Calculated properties

tetragonal lead niobium tin oxide (Pb$_2$NbSnO$_6$) (No. 123); r²SCAN+rVV10; mean density of states in a window of roughly ±0.2 eV centred on E$_F$ 0.361 states/eV per atom